Within LDA, a free-standing 2D crystal of Ga₂TeSe (P6₃mc, hexagonal) (3 monolayers) (remark: doubtful) is found to have an ionization energy of 5.68 eV.